Computed values

Calculations on Fe substituting for Al in Ti3AlC2 (P63/mmc) (1 in 8) with r2SCAN meta-GGA yield a substitution energy E_sub of 1.9 eV.
With HSE06 hybrid DFT, we obtain for substitutional N on the O site (N_O) (site 11 of 14) in lanthanum disilicate (La₂Si₂O₇) (P1) (substitution level 1/28) a substitution energy E_sub of 5.6 eV.
Calculations on substitutional Ag on the vanadium site (Ag_V) in A15 V₃Sn (substitution level 1/24) with MACE-MPA-0 (machine-learned potential) yield a substitution energy E_sub of 1.0 eV.
With DFT (PBEsol), we obtain for substitutional Sn on the Co site (Sn_Co) in Mn₂CoAl (F-43m) (substitution level 1/8) (remark: doubtful) a substitution energy E_sub of 2.7 eV.
Calculations on substitutional Br on the Se site (Br_Se) (site 2 of 5) in Pt₅SSe₅Te₄ (P3m1) (substitution level 1/15) with HSE06+D3(BJ) yield a substitution energy E_sub of 0.8 eV.
With DFT (PBEsol), we obtain for Bi substituting for Ni in B20 NiSi (P213) (1 in 16) a substitution energy E_sub of 5.4 eV.
With HSE06 hybrid DFT, we obtain for Ga substituting for Si in SiBi3S6 (Cmc21) (1 in 4) a substitution energy E_sub of -0.9 eV.
Calculations on substitutional P on the Se site (P_Se) (site 4 of 5) in Hf₂Zr₂S₃Se₅ (P1) (substitution level 1/10) with r2SCAN+D3(BJ) yield a substitution energy E_sub of 2.2 eV.
With rev-vdW-DF2, we obtain for substitutional Pb on the Ta site (Pb_Ta) in ditantalum nitride (Ta₂N) (P-31m) (substitution level 1/18) (remark: doubtful: it includes the strain energy of another functional's geometry) a substitution energy E_sub of 5.3 eV.
Calculations on substitutional Hf on the Sb site (Hf_Sb) in Cu₃SbSe₄ (I-42m) (substitution level 1/4) with PET-OMAD-S (machine-learned potential) yield a substitution energy E_sub of -2.5 eV.
With r2SCAN+D3(BJ)-ATM, we obtain for substitutional Cl on the N site (Cl_N) in LaRh₂B₂N (I4/mmm) (substitution level 1/5) a substitution energy E_sub of 1.8 eV.
With DFT (PBEsol), we obtain for substitutional P on the C site (P_C) (site 3 of 4) in Hf₂TiC₃ (P-3m1) (substitution level 1/24) a substitution energy E_sub of 0.8 eV.